Simulation summary

Calculations on a Bi_Pb center in Ge1 O4 Pb1 [Cmmm, #65] (1 out of 4) with PW91 (remark: doubtful: it includes the strain energy of another functional's geometry) yield an energy of substitution of -0.26 eV. Calculations on a Li_Zn center in ordered Mg₀.₅Zn₀.₅O [P4/mmm, #123] ((001)-oriented, in-plane biaxial strain of -1.5%, 1 of 8 sites doped) with LDA (remark: doubtful: it includes the strain energy of another functional's geometry) yield an energy of substitution of -0.36 eV. With PBE, we obtain for a Cu_Zn center (site 2 of 6) in ordered Mg₀.₂₅Zn₀.₇₅O [Pm, #6] (1 out of 12) (remark: doubtful: it includes the strain energy of another functional's geometry) an energy of substitution of 2.18 eV. With PBE, we obtain for an In_Zn center in beryllium zinc selenide BeZnSe₂ [I-42d, #122] (1 out of 8) an energy of substitution of 1.69 eV. Calculations on an Al_Sn center in Sb2 Se2 Sn1 Te2 [R3m, #160] (1 out of 4) with vdW-DF-C09 (remark: doubtful: it includes the strain energy of another functional's geometry) yield an energy of substitution of 0.00 eV. With SevenNet-0 (machine-learned potential), we obtain for a C_N center (next to 4 Hf and 2 Ti) in hafnium titanium nitride HfTiN [Cmmm, #65] (1 out of 8) an energy of substitution of 1.84 eV. With PBE+D3(BJ), we obtain for a Ge_As center (site 1 of 5) in ordered In₀.₈Ga₀.₂As [Cm, #8] (1 out of 15) (remark: doubtful: it includes the strain energy of another functional's geometry) an energy of substitution of 1.12 eV. With MACE-MPA-0 (machine-learned potential), we obtain for a Mg_In center in ordered In₀.₂₅Ga₀.₂₅Al₀.₅Sb [P1, #1] (1 out of 4) an energy of substitution of -0.23 eV. With PBE, we obtain for a Bi_Si center (site 3 of 6) in ordered Si₀.₅Ge₀.₅ [Pm, #6] (1 out of 12) (remark: doubtful) an energy of substitution of 1.41 eV. Calculations on a Ge_As center (site 2 of 2) in niobium molybdenum arsenide NbMoAs₂ [P-3m1, #164] (1 out of 16) with MACE-MPA-0 (machine-learned potential) yield an energy of substitution of 0.34 eV. With r2SCAN, we obtain for a C_N center (next to 6 Hf) in ordered Hf₀.₇₅Zr₀.₂₅N [Pm-3m, #221] (1 out of 16) (remark: doubtful: it includes the strain energy of another functional's geometry) an energy of substitution of 1.06 eV. Calculations on a Ni_Cu center in intermetallic TiCuAl₄ [I4/mmm, #139] (1 out of 4) with LDA (remark: doubtful: it includes the strain energy of another functional's geometry) yield an energy of substitution of -0.48 eV. Calculations on a Cl_S center in cooperite (platinum monosulfide) (1 out of 16) with rSCAN (remark: doubtful: it includes the strain energy of another functional's geometry) yield an energy of substitution of 1.70 eV. With SevenNet-0+D3(BJ) (machine-learned potential), we obtain for a Se_P center in ordered AlAs₀.₅P₀.₅ [P-4m2, #115] (1 out of 8) an energy of substitution of -0.30 eV. Calculations on Sb substituting for Si in YNi2Si2 [I4/mmm] (1 in 10) with PW91 (remark: doubtful: it includes the strain energy of another functional's geometry) yield an energy of substitution of 1.11 eV. Calculations on Te substituting for Br (next to 1 Cr and 2 Cu) in CuCrBr4 [P2/m] (1 in 16) with rVV10 yield an energy of substitution of 1.37 eV. With PBEsol, we obtain for a Ba_Y center in yttrium scandium indium nitride YScIn₂N₄ [R3m, #160] (1 out of 4) (remark: doubtful) an energy of substitution of 5.50 eV. Calculations on a Sb_Se center (site 2 of 3) in ordered MoSe₁.₅Te₀.₅ [P3m1, #156] ((0001)-oriented, in-plane biaxial strain of -1.5%, 1 of 27 sites doped) with r2SCAN (remark: doubtful: it includes the strain energy of another functional's geometry) yield an energy of substitution of 2.21 eV. With PBEsol, we obtain for a Fe_Ir center in IrSi (iridium monosilicide) [P2₁3, #198] (1 out of 16) (remark: doubtful) an energy of substitution of 0.52 eV. With PBEsol, we obtain for a P_Te center in ordered Sn₀.₅Ge₀.₅Se₀.₅Te₀.₅ [R3m, #160] (1 out of 7) an energy of substitution of 0.69 eV. With PBE+D3(BJ), we obtain for Bi substituting for Cd in CdAl2S4 [I41/amd] (1 in 4) (remark: doubtful: it includes the strain energy of another functional's geometry) an energy of substitution of 2.79 eV. With r2SCAN, we obtain for an Al_Si center (next to 1 Ge and 3 Sn) in ordered Si₀.₅Ge₀.₂₅Sn₀.₂₅ [R3m, #160] (1 out of 14) an energy of substitution of 0.47 eV. With PBE, we obtain for a C_N center (site 4 of 4) in α-silicon nitride (1 out of 16) (remark: doubtful: it includes the strain energy of another functional's geometry) an energy of substitution of 3.64 eV. Calculations on a F_O center (site 7 of 8) in ordered Mg₀.₁₂₅Zn₀.₈₇₅O [P3m1, #156] (1 out of 24) with r2SCAN yield an energy of substitution of 0.40 eV. Calculations on Cd substituting for Ga (site 1 of 3) in Ga3Sn [Cm] (1 in 24) with PBEsol yield an energy of substitution of 0.16 eV. Calculations on a Cu_Zn center (site 2 of 3) in ordered Cd₀.₂₅Zn₀.₇₅O [P3m1, #156] (1 out of 12) with MACE-MPA-0 (machine-learned potential) yield an energy of substitution of 2.24 eV. With PBE, we obtain for a Cd_Al center in MoAlB MAB phase (1 out of 10) (remark: doubtful: it includes the strain energy of another functional's geometry) an energy of substitution of 1.76 eV. With PBEsol, we obtain for a Sb_S center in ordered HgS₀.₅Te₀.₅ [R3m, #160] (1 out of 7) an energy of substitution of 0.61 eV. Calculations on an Al_Zr center in ordered ZrGe₀.₅Si₀.₅O₄ [P-4m2, #115] (1 out of 4) with r2SCAN (remark: doubtful: it includes the strain energy of another functional's geometry) yield an energy of substitution of 3.95 eV. Calculations on Al substituting for Ge (site 3 of 4) in Ge2SiN4 [Pm] (1 in 12) with r2SCAN (remark: doubtful: it includes the strain energy of another functional's geometry) yield an energy of substitution of -1.30 eV. Calculations on an As_Ge center in Ge1 Si1 W1 [I4mm, #107] (1 out of 9) with PET-MAD-S 1.6 (machine-learned potential) yield an energy of substitution of 0.27 eV. Calculations on a Cl_Se center in beta-gallium(II) selenide ((0001)-oriented, in-plane biaxial strain of +2.4%, 1 of 16 sites doped) with r2SCAN+D3(BJ) (remark: doubtful: it includes the strain energy of another functional's geometry) yield an energy of substitution of 0.80 eV.